Simulation summary

1. amorphous Al2O3/bixbyite In2O3(001) interface with one nearby O atom replaced by C, 6.2 Å into the bixbyite In2O3 from interface 1: r²SCAN (remark: one site in one model; one charge is only metastable; the defect moves or rebonds away from this site; includes a wider rearrangement of the stack; an unsure charge correction; its depth differs with its charge; the same calculation in HSE06 missed its lab check) +6/+5 transition level above the VBM of bixbyite In2O3 2.03 eV